[PBE0-D3(BJ)/SMD//B3LYP-D4 with no outer waters] aqueous conversion of [Hf(C3H2O4)2(H2O)3] (distorted pentagonal bipyramidal, singlet, ligand bound by 4 carboxyl O) to [Hf(C3H2O4)(C3H3O4)(OH)(H2O)2] (pentagonal bipyramidal, singlet, ligand bound by 4 carboxyl O, protonated at carboxyl O), balanced by liquid water; ligand, in any protonation state: malonate (remark: not checked against measurements): ΔG⦵ at 25 °C = 5.9 kJ mol⁻¹
[r2SCAN-D4/SMD//B3LYP-D4 with no outer waters] aqueous conversion of [PbCl4(H2O)]²⁻ (roughly square pyramidal, singlet) to [PbCl4]²⁻ (seesaw, singlet), atom balance closed with H2O(liq) (remark: not checked against measurements): ΔG⦵ at 25 °C = -20.9 kJ mol⁻¹
[ωB97M-V/SMD//B3LYP-D4 with no outer waters] aqueous conversion of [Sr(NH2OH)(H2O)7]²⁺ (dodecahedral, singlet, ligand bound by 1 amine N, protonated at O on N) to [Sr(NH2OH)(H2O)6]²⁺ (capped octahedral, singlet, ligand bound by 1 amine N, protonated at O on N), balanced by liquid water; ligand, in any protonation state: hydroxylamine (remark: not checked against measurements): ΔG⦵ at 25 °C = 17.2 kJ mol⁻¹
[PBE0-D3(BJ)/SMD//B3LYP-D4 with no outer waters] aqueous conversion of [Cd(C3H2O4)(H2O)6] (distorted capped trigonal prismatic, singlet, ligand bound by 1 carboxyl O) to [Cd(C3H2O4)(H2O)3] (trigonal bipyramidal, singlet, ligand bound by 2 carboxyl O), balanced by liquid water; ligand, in any protonation state: malonate (remark: not checked against measurements): ΔG⦵ at 25 °C = -20.6 kJ mol⁻¹
[LC-ωPBE-D3(BJ)/SMD//B3LYP-D4 with no outer waters] aqueous conversion of [MoO2(C2HO4)2(H2O)2] (distorted octahedral, singlet, ligand bound by 2 carboxyl O, protonated at carboxyl O ×2) to [MoO2(C2HO4)2] (octahedral, singlet, ligand bound by 4 carboxyl O, protonated at carboxyl O ×2), balanced by liquid water; ligand, in any protonation state: oxalate (remark: not checked against measurements): ΔG⦵ at 25 °C = -29.9 kJ mol⁻¹
[r2SCAN-D4/SMD//B3LYP-D4 with no outer waters] aqueous conversion of [Cu(HSO4)(H2O)3] (distorted seesaw, singlet, ligand bound by 1 sulfuryl O, protonated at sulfuryl O) to [Cu(HSO4)(H2O)2] (T-shaped, singlet, ligand bound by 1 sulfuryl O, protonated at sulfuryl O), balanced by liquid water; ligand, in any protonation state: sulfate (remark: not checked against measurements): ΔG⦵ at 25 °C = 1.4 kJ mol⁻¹
[PBE0-D3(BJ)/SMD//B3LYP-D4 with no outer waters] the aqueous conversion of [Ba(HO2)(OH)(H2O)6] (distorted dodecahedral, singlet, ligand bound by 1 O, protonated at O) to [Ba(HO2)(OH)(H2O)5] (capped trigonal prismatic, singlet, ligand bound by 1 O, protonated at O), balanced by liquid water; ligand, in any protonation state: peroxide (remark: not checked against measurements): ΔG⦵ at 25 °C = 5.6 kJ mol⁻¹
[ωB97M-V/SMD//B3LYP-D4 with no outer waters] aqueous conversion of [Zn(C6H6O7)(H2O)3] (octahedral, singlet, ligand bound by 1 alcohol OH and 2 carboxyl O, protonated at carboxyl O and coordinated alcohol O) to [Zn(C6H6O7)(H2O)5] (octahedral, singlet, ligand bound by 1 carboxyl O, protonated at alcohol O and carboxyl O), balanced by liquid water; ligand, in any protonation state: citrate (remark: not checked against measurements): ΔG⦵ at 25 °C = 11.7 kJ mol⁻¹